DFT results

With HSEsol, we obtain for cubic CsPbCl3 (Pm-3m) a net spin moment of 0.00 μB per atom.